Compound, Symmetry, Method, Remark, Energy of mixing from DyTaO4 and DyNbO4 in the P2/c structure [meV/atom]
Dy2 Nb1 O8 Ta1, P2, DFT-PBEsol, "doubtful: the cells may be in different spin or electronic states, so their differences needn't come from the stated change", 1.475